First-principles data

At the GGA-PBEsol level, ScAl3O6 [Cm] (on the lattice of GaAl3O6) shows a reciprocal of the direction-averaged inverse hole effective mass of 0.809 m₀.

At the r²SCAN level, rhombohedral KNbO₃ [R3m, No. 160] (remark: doubtful) shows a reciprocal of the direction-averaged inverse hole effective mass of 1.689 m₀.

According to r2SCAN+rVV10, SnSi₃O₈ [C2, No. 5] (remark: doubtful) has a reciprocal of the direction-averaged inverse hole effective mass of 4.180 m₀.

At the GLLB-SC level, SbTaCl8 [Cmmm] shows a reciprocal of the direction-averaged inverse hole effective mass of 0.821 m₀.

According to GGA-PBE, Al₄SeS₃ [Pm, No. 6] has a reciprocal of the direction-averaged inverse hole effective mass of 0.883 m₀.

At the r²SCAN level, NaAlHf2O6 [P4/mmm] (remark: doubtful) shows a reciprocal of the direction-averaged inverse hole effective mass of 1.930 m₀.

At the GGA-PBEsol level, Ba₂ZrTiO₆ [P4/mmm, No. 123] ([100], [001] shear strain component = +3.6%) (remark: doubtful) shows a reciprocal of the direction-averaged inverse hole effective mass of 1.239 m₀.

According to SCAN, ScGa₂Al₂N₅ [R3m, No. 160] (under 10 GPa) has a reciprocal of the direction-averaged inverse hole effective mass of 0.648 m₀.

According to r²SCAN, VTaO₄ [Cmc2₁, No. 36] (remark: doubtful) has a reciprocal of the direction-averaged inverse hole effective mass of 8.730 m₀.

According to PBE+D3(BJ), Sc2Sb2S3Se3 [R3m] (at 1 GPa) has a reciprocal of the direction-averaged inverse hole effective mass of 0.919 m₀.

At the GGA-PBEsol level, YGaAl₂N₄ [C2/m, No. 12] shows a reciprocal of the direction-averaged inverse hole effective mass of 0.445 m₀, a polycrystalline shear modulus in the Voigt-Reuss-Hill approximation of 123.8 GPa, an isotropic Young's modulus in the Voigt–Reuss–Hill (VRH) scheme of 309.6 GPa, a ν_VRH of 0.250 and a v_L (polycrystal) of 8.226 km s⁻¹.

According to revPBE+D3, S [P3₁21, No. 152] has a reciprocal of the direction-averaged inverse hole effective mass of 0.996 m₀.

According to GGA-PBEsol, Ca₂TeO₅ [C2/c, No. 15] (remark: doubtful) has a reciprocal of the direction-averaged inverse hole effective mass of 2.463 m₀.

At the GGA-PBE level, W₃MoO₁₂ [P4mm, No. 99] (remark: doubtful) shows a reciprocal of the direction-averaged inverse hole effective mass of 1.653 m₀.

At the r2SCAN+SOC level, BiTeCl [P6₃mc, No. 186] (+0.75% [0001] uniaxial strain) shows a reciprocal of the direction-averaged inverse hole effective mass of 0.461 m₀.

At the GGA-PBEsol level, GeSi₂O₆ [C222, No. 21] (+1.6% (010) biaxial strain) (remark: doubtful) shows a reciprocal of the direction-averaged inverse hole effective mass of 2.842 m₀.